First-principles data

We ran r2SCAN on BiCdO$_3$ in R3 and found that its G$_{Hill}$ is 38.46 GPa, its E$_{VRH}$ is 104.0 GPa, its C$_{11}$ is 207.8 GPa, its C$_{12}$ is 125.2 GPa, its C$_{13}$ is 77.81 GPa and its C$_{33}$ is 128.7 GPa.
When an AuBi$_2$Te(11$\bar{2}$0) slab in R$\bar{3}$m (slab thickness = 4.2 Å) is calculated with r2SCAN, the surface energy σ is 0.28 J/m^2.
When CuIn$_4$Ni in P4/mmm is calculated with PBEsol, the E$_{form}$ is -0.10 eV per atom.
We ran PET-MAD-S 1.6 (machine-learned potential) on As$_2$PPd$_6$Sn$_3$Sr$_3$ in Fmm2 and found that its G$_{Hill}$ is 22.63 GPa, its E$_{VRH}$ is 61.67 GPa, its max. Γ phonon freq. (computed cell) is 259.3 1/cm, its energy of mixing ΔE$_{mix}$ (reference states: SrPd$_2$SnP and SrPd$_2$SnAs, both in space group I4mm) is -2.407 meV atom⁻¹, its Poisson's ratio ν$_H$ in the Hill approximation is 0.363 and its longitudinal wave speed c$_L$ in a polycrystal is 3.766 km/s.
When $\mathrm{Ge_{Sb}}$ (site 2 of 4) in As$_3$In$_8$PSb$_4$ in Cm (site fraction 1/12) is calculated with PET-OMat-S (machine-learned potential), the energy of substitution is 0.58 eV.
When a GeNi$_4$Zn$_3$(100) slab in I4/mmm (slab thickness = 3.8 Å) is calculated with LDA, the work function Φ is 4.36 eV.
When $\mathrm{Ti_{In}}$ in F$_6$InSb in C2/m (site fraction 1/4) is calculated with r2SCAN, the net magnetic moment of the simulation cell (spin only) is 1 Bohr magnetons and the largest single-site spin moment (m$_{max}$) is 0.759 Bohr magnetons.
We ran sX-LDA on Ca$_3$In$_2$Mg$_3$ in P$\bar{6}$2m and found that its density of states N(E) averaged over approximately E$_F$ ± 0.4 eV is 0.566 states/eV per atom.
We ran HSEsol on the (010) surface of IrB in Pnma (7.7 Å film) and found that its theoretical VBM–CBM gap is 0.00 eV.
When MgBePbGeP4 in I-4 is calculated with LDA, the atomic volume is 20.7 A^3/atom.
When CaCuO2 in P4/mmm is calculated with LDA (VWN), the density of states N(E) averaged over approximately E$_F$ ± 0.4 eV is 0.195 states/eV per atom.
When a neutral Ga vacancy in Co2GaGe in Fm-3m (32-atom cell) is calculated with PBEsol+DMFT, the largest lasting magnetic moment of any d shell in the paramagnetic regime is 0.341 Bohr magnetons and the largest equal-time local magnetic moment of any d shell is 1.386 Bohr magnetons.
We ran HSE06 on a C$_2$GeHf$_4$Si(11$\bar{2}$0) slab in P$\bar{6}$m2 (slab thickness = 4.9 Å) and found that its theoretical VBM–CBM gap is 0.00 eV.
We ran HSE06 on a FeLiO$_6$Sn$_2$(001) slab in C2/c (slab thickness = 5.5 Å) (remark: not the ground state; doubtful: the result may have an error that comes from the set-up or the analysis) and found that its largest single-site spin moment (m$_{max}$) is 4.001 Bohr magnetons.
We ran HSE12s on an Ag$_2$GeK$_2$S$_4$(001) slab in Fddd (slab thickness = 5.2 Å) and found that its ionization potential (IP) is 5.75 eV.
When a freestanding sheet of AsS$_2$ in C2 (number of layers: 3) is calculated with HISS, the theoretical VBM–CBM gap is 3.28 eV.
When $\mathrm{Pt_{Ni}}$ in Ni$_2$SrZn$_3$ in P6/mmm (site fraction 1/12) is calculated with PBEsol, the density of states N(E) averaged over approximately E$_F$ ± 0.4 eV is 0.495 states/eV per atom.
When an AlInMg$_4$Pt$_2$(11$\bar{2}$0) slab in P$\bar{6}$m2 (slab thickness = 9.0 Å) is calculated with HSE06 (remark: doubtful: it includes the strain energy of another functional's geometry), the surface energy σ is 1.07 J/m^2.
We ran PBEsol+DMFT on a (100) surface slab of YMnFeGe2 (about 8 Å thick) and found that its theoretical VBM–CBM gap is 0.00 eV.
We ran HSE06 on a BeHg$_2$Te$_3$(100) slab in Cmc2$_1$ (slab thickness = 19.6 Å) and found that its electron affinity is 3.77 eV.
We ran r2SCAN on a HfN$_4$Zr$_3$(110) slab in P4/mmm (slab thickness = 11.4 Å) and found that its surface energy σ is 1.56 J/m^2.
When $\mathrm{V_{Al}}^{0}$ (site 4 of 6) in AgAl$_6$Cu$_2$Ni in Cm (relative to the pure elements, supercell of 30 atoms) is calculated with r2SCAN, the formation energy E$_f$ is 0.89 eV.
When TiNb4 in I4/m is calculated with HSE03, the atomic volume is 17.7 A^3/atom.
When an O$_4$SrTe(010) slab in P2/c (slab thickness = 12.1 Å) is calculated with HSE06, the ionization potential (IP) is 6.57 eV.